DFT results

1. a-InGaZnO (In:Ga:Zn = 5:1:6), In atom (bonded to 5 O; 4.00 Å from the defect) at an O vacancy holding one H (charge -1; as H on metal; the missing O was bonded to 1 In, 1 Ga and 1 Zn; nearest metals Ga at 1.8 Å, Zn at 2.1 Å, In at 2.7 Å, In at 3.0 Å and Zn at 3.0 Å): r2SCAN (remark: such values missed their lab check, which had only other elements; a learned potential made the glass; it may ionize in a larger cell; metals trap two of the electrons, and in HSE06 such forms are almost never as stable as charge +1; includes a lasting rearrangement of the glass) quadrupole coupling C_Q of ¹¹⁵In 298 MHz, field-gradient asymmetry η 0.87